1. near-interface V_Si in the Si(001)/SiO₂ system, interface model 3, Si side of interface 2, 4.8 Å in, site bound to 4 Si: HSE06 (remark: one site in one model; a nearby site is lower; a lower state of another sort isn't counted; the defect moves or rebonds away from this site; this method missed its lab check) thermodynamic transition level ε(0/-1) relative to the Si valence band maximum 0.48 eV, CTL (0/-1) depth below the Si CBM 0.65 eV, thermodynamic transition level ε(0/-1) relative to the valence band maximum of amorphous SiO₂ 4.64 eV, trap depth below the conduction band of amorphous SiO₂, 0/-1 transition 2.84 eV